Calculated properties

| Crystal | Space group | Method | Result |
|---|---|---|---|
| Mg2VSbO6 | No. 146 | r²SCAN | effective mass of electrons in the (001) plane 7.7 m0; electron mass parallel to the c-axis 16 m0 |
| InPSe2S2 | No. 5 | r2SCAN+rVV10 | pressure coefficient of the band gap dE_g/dP -89.5 meV/GPa; theoretical dE_g/d ln V 2.16 eV; theoretical V(∂E_g^dir/∂V) 0.18 eV; K 24.1 GPa |